First-principles data

r2SCAN with spin–orbit coupling predicts that electrons in Cd4Al6MoO16 (I-43m) has a S (900 K, doping 1e+18 cm⁻³) of -553 μV K⁻¹, a S (900 K, doping 1e+19 cm⁻³) of -356 μV K⁻¹ and a S (900 K, doping 1e+20 cm⁻³) of -171 μV K⁻¹. r2SCAN with spin–orbit coupling gives free carriers (electrons) in Ca2Sr2As2O (I4/mmm) a S (900 K, doping 1e+18 cm⁻³) of -504 μV K⁻¹, a S (900 K, doping 1e+19 cm⁻³) of -308 μV K⁻¹ and a S (900 K, doping 1e+20 cm⁻³) of -136 μV K⁻¹. r2SCAN with spin–orbit coupling gives free carriers (electrons) in In2Pt3 (P63/mmc) (remark: The undoped crystal's own electrons and holes change the coefficient by 10 μV/K or more up to 10²¹ per cm³ at 300 K, up to 10²¹ at 600 K and up to 10²¹ at 900 K, and the second set's often at heavier doping and lower temperature too. Those values, of which some even have their sign reversed, hang on the overlap, and on giving electrons and holes the same relaxation time) a S (900 K, doping 1e+18 cm⁻³) of -8 μV K⁻¹, a S (900 K, doping 1e+19 cm⁻³) of -8 μV K⁻¹, a S (900 K, doping 1e+20 cm⁻³) of -10 μV K⁻¹ and a S (900 K, doping 1e+21 cm⁻³) of -30 μV K⁻¹. r2SCAN with spin–orbit coupling predicts that free carriers (electrons) in Ca4P2Te (I-42d) has a S (900 K, doping 1e+18 cm⁻³) of -828 μV K⁻¹, a S (900 K, doping 1e+19 cm⁻³) of -629 μV K⁻¹, a S (900 K, doping 1e+20 cm⁻³) of -431 μV K⁻¹ and a S (900 K, doping 1e+21 cm⁻³) of -236 μV K⁻¹.